First-principles data

crystal, symmetry, functional, formation energy [eV/atom]
CoNiSi2, Pmn21, DFT (r2SCAN), -0.46